DFT results

ordered Cd₀.₅Zn₀.₅Sb₁.₅As₀.₅ (P4₁, No. 76), temperature: 300 by r²SCAN → lattice thermal conductivity in its best direction at 300 K by the Boltzmann equation in r2SCAN 4.00 W/(m K), mean lattice thermal conductivity with one isotope of each element at 300 K by the Boltzmann equation in r2SCAN 3.79 W/(m K), share of the heat-carrying phonons' scattering that is by four-phonon collisions at 300 K by the Boltzmann equation in r2SCAN 9.4 %, free path beyond which half of the heat is carried at 300 K by the Boltzmann equation in r2SCAN 193.9 nm, lattice thermal conductivity along a at 300 K by the Boltzmann equation in r2SCAN 4.00 W/(m K), lattice thermal conductivity along b at 300 K by the Boltzmann equation in r2SCAN 4.00 W/(m K)
HfSSe (P3m1, No. 156), (0001) facet by r²SCAN+D4 → surface energy 0.11 J/m²